Computed values

compound & symmetry & theory & SOC-corrected r2SCAN band gap [eV] & expt. \\
\hline
Tl2BaCr2O8 & R-3m & r2SCAN + spin-orbit coupling & 2.70 & - \\
K2PbAs2O7 & R32, no. 155 & r2SCAN + spin-orbit coupling & 3.50 & - \\
Pb2HgO2I2 & C2/m, no. 12 & r2SCAN + spin-orbit coupling & 1.80 & - \\
Ag3SCl & P2_1, no. 4 & r2SCAN + spin-orbit coupling & 0.69 & - \\
Ba2ZrH8 & Pnma & r2SCAN + spin-orbit coupling & 3.18 & - \\
La2Ta2O7F2 & C2/m, no. 12 & r2SCAN + spin-orbit coupling & 3.57 & - \\
C6H17AsN2O5 & P-1, no. 2 & r2SCAN + spin-orbit coupling & 4.52 & - \\
strontium stannate (SrSnO3) & R-3, no. 148 & r2SCAN + spin-orbit coupling & 3.54 & SrSnO3 (Pnma): band gap 4.16 eV \\
KCdCl2F & P2_1/m, no. 11 & r2SCAN + spin-orbit coupling & 4.35 & - \\
C10H12Br6N4O & Fdd2, no. 43 & r2SCAN + spin-orbit coupling & 3.64 & - \\
BaSn2S5 & Pccn, no. 56 & r2SCAN + spin-orbit coupling & 1.99 & BaSn2S5 (orthorhombic): band gap 2.35 eV (single crystal, approximate value) \\
C10H15N3O2 & P2/c, no. 13 & r2SCAN + spin-orbit coupling & 1.61 & - \\
C30H22 & P-1, no. 2 & r2SCAN + spin-orbit coupling & 3.19 & - \\
KUO3Br & Cmcm, no. 63 & r2SCAN + spin-orbit coupling & 1.55 & - \\
In2GaCl3 & P-1, no. 2 & r2SCAN + spin-orbit coupling & 1.32 & - \\
KSrScSi2O7 & P2_1/c, no. 14 & r2SCAN + spin-orbit coupling & 5.66 & - \\